DFT results

r2SCAN with HSE06's shift gives amorphous IGTO (Sn:Ga:In = 60:28:12) (remark: a learned potential made the glass) a calculated optical band gap (Tauc) of 2.36 eV and a n at 633 nm of 2.045.